{"compound": "anatase TiO2", "space_group": "I41/amd", "system": "Cu on Ti's site, in its lowest form at each charge", "method": "HSE06", "remark": "an unsure charge correction; the supercell may bias an open shell's anisotropy; not checked against measurements", "ΔE^f (q = -2, E_F = E_v, hydrostatic, ΔV/V_0 = +1.5%) [meV]": -72, "change in defect formation energy at +2% biaxial strain in the (001) plane for charge state -2, with the Fermi level at the VBM [meV]": -204, "ΔE^f (q = -2, E_F = E_v, σ ∥ [100], ε = +1%) [meV]": -39}